DFT results

| Compound | System | Theory | Remark | (0/-1) charge transition level above the a-Si$_3$N$_4$ VBM [eV] |
|---|---|---|---|---|
| N on O's site near the interface of SiO2 on Si3N4 | 0.3 Å into the amorphous Si3N4 from interface 2, at a site bonded to 2 Si | TASK | one site in one model; the glass itself may hold the carrier; the same calculation in HSE06 missed its lab check | 0.90 |